With r²SCAN + Landauer transport, we obtain for an C interstitial at the Σ3 (112)[1-10] symmetric tilt grain boundary of CsCl-type NiAl (1.24 at/nm² of solute) (remark: this method missed its lab check on pure metals' clean boundaries) a solute contribution to the specific grain boundary resistance of 0.088 fΩ m², a resistance-area product of 0.378 fΩ m², a mean electron reflection probability of 28.3 % and a Landauer conductance divided by cross-sectional area of 0.7504 ×10¹⁵ S/m².
With LAK + Landauer transport, we obtain for interstitial O at the asymmetric 48.9° grain boundary (1 -4 0)/(-10 -2 7) (Σ51) in bcc Mo (site ranked 89 of 121 from the most stable by a learned potential, 0.81 solute atoms per nm²) (remark: the same calculation in r2SCAN missed its lab check on pure metals' clean boundaries) a solute contribution to the specific grain boundary resistance of 0.030 fΩ m², a resistance-area product of 1.10 fΩ m², an average probability that an electron coming from the (1 -4 0) grain is reflected of 57.2 %, an average probability that an electron coming from the (-10 -2 7) grain is reflected of 55.1 % and a Landauer conductance divided by cross-sectional area of 0.5122 ×10¹⁵ S/m².